{"compound": "adsorbate-free Mo (110) facet", "system": "surface Mo atom (bonded to 10 Mo, and to Cl of the adsorbate; level with the adsorbate-free surface's top heavy atom; one of 5 alike) beside reacted SiH2Cl2 (split into SiH2 (on Mo) and 2 × Cl (on Mo)), coverage 0.89 × 10¹⁴ cm⁻²", "method": "PBEsol ΔSCF on r2SCAN+rVV10 geometries", "remark": "its lab check passed, but had no case like this; other products may be lower", "Mo 3d5/2 core-level binding energy relative to E_F (calibrated against one experimental peak) [eV]": 227.74, "binding energy offset of the molybdenum 3d5/2 photoemission peak from the substrate's own peak [eV]": -0.15}